DFT results

Calculations on Ti2VCo3 (space group P4/mmm) with r2SCAN yield a formation enthalpy of -0.32 eV atom⁻¹. In experiments on Zn2TiO4 (Fd-3m), the formation enthalpy is -393.1 kcal/mol, or -2.435 eV/atom (298 K). With r2SCAN, we obtain for Zn2TiO4 (space group C2/m) a formation enthalpy of -2.30 eV atom⁻¹. Calculations on Hf3Mn2Ga4 (space group C2/m) with r2SCAN yield a formation enthalpy of -0.42 eV atom⁻¹. Calculations on Zn2VO4(OH) (space group Pnma) with r2SCAN yield a formation enthalpy of -1.93 eV atom⁻¹. Calculations on SrYPt2Ga2 (space group P-3m1) with r2SCAN yield a formation enthalpy of -1.04 eV atom⁻¹. Calculations on SrCaCd2O4 (space group Cmmm) with r2SCAN yield a formation enthalpy of -2.16 eV atom⁻¹. With r2SCAN+rVV10, we obtain for Li3Nd2SmTe6 (space group C2/m) a formation enthalpy of -1.53 eV atom⁻¹. With r2SCAN+rVV10, we obtain for YSc3Te6 (space group P21/m) a formation enthalpy of -1.46 eV atom⁻¹.